DFT results

Q: What does optB88-vdW//r2SCAN+rVV10 give for the reaction MoO2Cl2 → MoO2Cl* + Cl* at a full inhibitor layer of (dimethylamino)trimethylsilane (bound by SiMe3(NMe2) → SiC5H14N* + ½ H2; 1.9 per nm²), less one molecule per cell, on bare Ru(0001) (1.57 nm² cell) (remark: not checked against measurements)?
A: The reaction energy with the products still adsorbed, referenced to the separated reactants is -3.27 eV.

Q: What does RPBE//rev-vdW-DF2 give for the conversion of adsorbed CH2CHCHCH2 and adsorbed oxygen into adsorbed CH2CHCCH2 and adsorbed OH on Mo(110) (remark: not checked against measurements)?
A: The ΔE of reaction with adsorbates at infinite separation is 0.57 eV.